DFT results

DD-PBE0 on HSE06 geometries predicts that vanadium at the Al position in alpha-aluminum oxide (charge +1, spin 1/2, about C1 symmetry, nucleus: O with 3 Al at 1.87 to 2.01 Å and 1 V at 1.88 Å, 1.88 Å from the atom with the most spin) has a ¹⁷O Fermi contact term of 2.17 MHz, an anisotropic ¹⁷O hyperfine coupling constant b (A∥ = a + 2b) of -5.91 MHz, a ¹⁷O NQCC of -1.96 MHz and a ∫(ρ↑ − ρ↓) dV over the atom's Voronoi cell of 0.020 electrons.

r²SCAN on HSE06 geometries gives Ba at the Hf position in monoclinic hafnia in P21/c (charge -1, spin 1/2, about C1 symmetry, nucleus: O with 2 Hf at 2.00 to 2.06 Å, 1 O at 2.04 Å and 1 Ba at 2.45 Å, 2.04 Å from the atom with the most spin) (remark: this charge is never the stable one; in a test radical the isotropic part was over 25% off the all-electron value) a ¹⁷O Fermi contact term of -84.1 MHz and an anisotropic ¹⁷O hyperfine coupling constant b (A∥ = a + 2b) of -71.3 MHz.

HSE06 gives vanadium at the Mg position in magnesium oxide (charge +1, spin 1, about D4h symmetry, nucleus: O with 1 V at 2.02 Å and 5 Mg at 2.13 to 2.21 Å, 2.02 Å from the atom with the most spin, mean of 4 alike) a ¹⁷O Fermi contact term of 1.45 MHz, an anisotropic ¹⁷O hyperfine coupling constant b (A∥ = a + 2b) of -2.33 MHz, a ∫(ρ↑ − ρ↓) dV over the atom's Voronoi cell of 0.015 electrons and a spin-up minus spin-down p occupation in the atom's PAW sphere of -0.001 electrons.

r²SCAN on HSE06 geometries predicts that Os at the Si position in low quartz (silica) (charge +2, spin 1, about C2 symmetry, nucleus: O with 1 Si at 1.74 Å and 1 Os at 1.78 Å, 1.78 Å from the atom with the most spin, mean of 2 alike) (remark: the ground state is unsure; in a test radical the isotropic part was over 25% off the all-electron value) has a ¹⁷O Fermi contact term of -18.5 MHz and an anisotropic ¹⁷O hyperfine coupling constant b (A∥ = a + 2b) of 10.5 MHz.

DD-PBE0 on HSE06 geometries gives Cl at the O position adjacent to La at the Zr position in monoclinic zirconium dioxide (charge -1, spin 1/2, on the O site with 3 Zr at a mean 2.09 Å, about C1 symmetry, nucleus: O with 4 Zr at 2.11 to 2.38 Å, 2.13 Å from the atom with the most spin) a ¹⁷O Fermi contact term of 2.31 MHz, an anisotropic ¹⁷O hyperfine coupling constant b (A∥ = a + 2b) of -5.92 MHz and a ∫(ρ↑ − ρ↓) dV over the atom's Voronoi cell of 0.066 electrons.

PBEsol on HSE06 geometries predicts that F at the O position adjacent to Ga at the Hf position in ordered Hf0.5Zr0.5O2 in Pc (polar orthorhombic phase, Hf and Zr in alternate (001) planes, charge -1, spin 1/2, on the O site with 2 Hf and 1 Zr at a mean 2.11 Å, about C1 symmetry, nucleus: O with 2 Zr at 2.07 to 2.14 Å and 1 Hf at 2.10 Å, 2.77 Å from the atom with the most spin) (remark: this charge is never the stable one) has a ¹⁷O Fermi contact term of -33.8 MHz, an anisotropic ¹⁷O hyperfine coupling constant b (A∥ = a + 2b) of -3.24 MHz, a ¹⁷O NQCC of 1.02 MHz and a ∫(ρ↑ − ρ↓) dV over the atom's Voronoi cell of 0.045 electrons.

PBEsol on HSE06 geometries predicts that Co at the Ti position in rutile (titanium dioxide) (charge +1, spin 1, about C1 symmetry, nucleus: O with 3 Ti at 1.93 to 1.99 Å, 2.83 Å from the atom with the most spin, mean of 2 alike) (remark: this charge is never the stable one) has a ¹⁷O Fermi contact term of -1.08 MHz, an anisotropic ¹⁷O hyperfine coupling constant b (A∥ = a + 2b) of -1.85 MHz, a ¹⁷O NQCC of 0.97 MHz and a ∫(ρ↑ − ρ↓) dV over the atom's Voronoi cell of 0.023 electrons.